Compound & Symmetry & Case & Functional & Remark & Result \\
\hline
ScPt & - & (110) film, about 14 Å thick & HSE06 hybrid DFT & - & density of electronic states g(E) within roughly 0.2 eV on either side of the Fermi level 0.496 states/eV per atom \\
L12 TaRh3 & Pm-3m & Pb substituting for Ta, 1 in 8 & HSE06 hybrid DFT & - & substitution energy 2.48 eV \\
NaHgF3 & R3c & - & MS0 & - & electron effective mass 0.48 m0 \\
SrScAs & P4/nmm, No. 129 & (101) face, 11.6 Å thin film & r2SCAN meta-GGA & - & density of electronic states g(E) within roughly 0.2 eV on either side of the Fermi level 0.789 states/eV per atom \\
Co$_3$PdNi & R3m, No. 160 & (11-20) face, 7.6 Å thin film & HSE06 hybrid DFT & doubtful: the run may have ended in a false, metastable or unconverged electronic or spin state & density of electronic states g(E) within roughly 0.2 eV on either side of the Fermi level 0.159 states/eV per atom; DOS spin polarization near E$_F$ 36.39 %; maximum spin magnetic moment on a single atom 2.244 μ_B \\
IrGeSe & P2$_1$, No. 4 & (001) face, 14.2 Å thin film & r2SCAN meta-GGA & - & average nearest-neighbour interatomic distance 2.416 Å; geometric slab thickness excluding atomic radii 12.88 Å; minimum nearest-neighbour distance 2.318 Å \\
TiCo & Cmcm, No. 63 & - & SevenNet-0 (machine-learned potential) & - & volume per atom 13.4 Å³/atom \\
MgCd3STe3 & P3m1 & (11-20) surface, 8.9 Å film & N12-SX & - & IP 5.74 eV \\